| Crystal | Case | Theory | Remark | Result |
|---|---|---|---|---|
| oxygen vacancy with incorporated fluorine near the interface between amorphous Al₂O₃ and the amorphous SiO₂ beneath it | 5.2 Å into the a-Al₂O₃ from interface 1 | HSE06 | one site in one model; a nearby site is lower; a lower state of another sort isn't counted; includes a wider rearrangement of the stack; a lower structure may be missing; not checked against measurements | passivation reaction energy referenced to F₂ molecules, with the Fermi level at mid-gap of amorphous Al₂O₃ (negative = exothermic) -4.86 eV; reaction energy of passivation by HF with release of 1/2 H₂, Fermi level at midgap of amorphous Al₂O₃ (negative = exothermic) -1.95 eV |
| V_O–2F complex near the HfSiO₄/Si(001) interface | depth 0.4 Å into a-HfSiO₄ above interface 1, the upper Si(001) face | HSE06 | one site in one model; not checked against measurements | passivation energy E_pass vs. molecular F₂ (EF = Ev + Eg/2 of Si, exothermic if negative) -8.55 eV; passivation reaction energy (negative if exothermic) from 2 HF, releasing H2 (Fermi level at mid-gap of Si) -2.74 eV |
| defect complex of Al_In and F near the interface of amorphous HfO₂ on amorphous In₂O₃ | 3.0 Å into the a-In₂O₃ from interface 1 | HISS | one site in one model; not checked against measurements | passivation reaction energy referenced to F₂ molecules, with the Fermi level at mid-gap of amorphous In₂O₃ (negative = exothermic) -2.14 eV; reaction energy of passivation by HF with release of 1/2 H₂, Fermi level at midgap of amorphous In₂O₃ (negative = exothermic) 0.90 eV |
| an O vacancy with added 2 F near the interface of amorphous ZrO2 on amorphous SiO2 | 0.3 Å into the amorphous ZrO2 from interface 1 | HISS | one site in one model; a lower structure may be missing; not checked against measurements | passivation reaction energy referenced to F₂ molecules, with the Fermi level at mid-gap of amorphous ZrO₂ (negative = exothermic) -8.01 eV; energy of the passivation reaction with 2 HF that releases H₂ (negative = exothermic), EF at midgap of amorphous ZrO₂ -1.93 eV |
| dangling bond on a Ge atom back-bonded to three Ge atoms, with F added, near the interface between SiO₂ and Ge(001) | Ge side of interface 2, d = 1.0 Å | r2SCAN | one site in one model; the site was built around H, so may be tight; a lower structure may be missing; not checked against measurements | passivation energy E_pass vs. molecular F₂ (EF = Ev + Eg/2 of Ge, exothermic if negative) -3.26 eV; energy change on passivation by HF, giving off 1/2 H₂, with the Fermi level at the centre of the germanium band gap (negative if energy is released) -0.45 eV |
| F at an N vacancy near the interface of hexagonal BN with monolayer MoS₂ | 1.8 Å into the h-BN from interface 1 | HSE06+D3(BJ) | one site in one model; includes a wider rearrangement of the stack; not checked against measurements | ΔE_rxn for passivation against F₂ molecules at a mid-gap EF of monolayer MoS₂ (negative exothermic) -3.79 eV; passivation reaction energy (negative if exothermic) from HF, releasing 1/2 H2 (Fermi level at mid-gap of monolayer MoS2) -0.89 eV |
| an O vacancy with added 2 F near the interface of monoclinic HfO2(001) on amorphous SiO2 | 2.5 Å into the monoclinic HfO2 from interface 1 | r2SCAN | one site in one model; not checked against measurements | passivation reaction energy (negative if exothermic) exchanging atoms with F2 molecules (Fermi level at mid-gap of monoclinic HfO2) -9.03 eV; passivation reaction energy (negative if exothermic) from 2 HF, releasing H2 (Fermi level at mid-gap of monoclinic HfO2) -3.40 eV |
| an N dangling bond (backed by three Ga) with added F near the interface of Si3N4 on the polar faces of GaN | 1.0 Å into the GaN from interface 2, the N face, (000-1), of GaN against Si3N4 | HISS | one site in one model; the site was built around H, so may be tight; a lower structure may be missing; the passivant doesn't stay bonded at the defect; the defect moves or rebonds away from this site; its depth differs with its charge; not checked against measurements | passivation reaction energy Er (products minus reactants) using F₂ molecules as the reference, with the Fermi level halfway between the GaN band edges -2.51 eV; passivation ΔE (exothermic negative) for reaction with HF giving off 1/2 H₂, Fermi level at gap center of GaN 0.53 eV |
| a regular Si-Si bond with added F near the interface of SiO2 on relaxed Si0.25Ge0.75(001) | 0.7 Å into the Si0.25Ge0.75 from interface 2 | HISS | one site in one model; the passivant doesn't stay bonded at the defect; the defect moves or rebonds away from this site; not checked against measurements | passivation reaction energy Er (products minus reactants) using F₂ molecules as the reference, with the Fermi level halfway between the Si₀.₂₅Ge₀.₇₅ band edges -3.35 eV; passivation ΔE (exothermic negative) for reaction with HF giving off 1/2 H₂, Fermi level at gap center of Si₀.₂₅Ge₀.₇₅ -0.31 eV |
| V_N + F near the Al₂O₃/GaN(0001) interface | Al₂O₃/GaN interface 1, gallium-polar (0001) orientation of the GaN, 4.1 Å into the GaN | HISS | one site in one model; not checked against measurements | passivation reaction energy Er (products minus reactants) using F₂ molecules as the reference, with the Fermi level halfway between the GaN band edges -4.69 eV; passivation ΔE (exothermic negative) for reaction with HF giving off 1/2 H₂, Fermi level at gap center of GaN -1.65 eV |
| •N≡Ga3 dangling bond with an added F, near the interface of SiO₂ on polar-face GaN | SiO₂/GaN interface 2, nitrogen-polar (000-1) orientation of the GaN, 1.1 Å into the GaN | HSE06 | one site in one model; the site was built around H, so may be tight; a lower structure may be missing; not checked against measurements | passivation reaction energy Er (products minus reactants) using F₂ molecules as the reference, with the Fermi level halfway between the GaN band edges -1.45 eV; passivation ΔE (exothermic negative) for reaction with HF giving off 1/2 H₂, Fermi level at gap center of GaN 1.46 eV |
| V_O–2F complex near the o-Hf₀.₅Zr₀.₅O₂(100)/a-Al₂O₃ interface | 0.0 Å into the a-Al₂O₃ from interface 1 | r2SCAN | one site in one model; a lower structure may be missing; not checked against measurements | passivation reaction energy (negative if exothermic) exchanging atoms with F₂ molecules, Fermi level at mid-gap of orthorhombic Hf₀.₅Zr₀.₅O₂ -7.70 eV; passivation reaction energy (negative if exothermic) from 2 HF, releasing H2 (Fermi level at mid-gap of orthorhombic Hf0.5Zr0.5O2) -2.07 eV |